Calculations on orthorhombic LiCN (Pnma, No. 62) with PBE yield a net magnetic moment of 0.00 μB/atom.
With PBE, we obtain for TbCuGa (Pnma) (remark: 4f moments left out) a net magnetic moment of 0.00 μB/atom.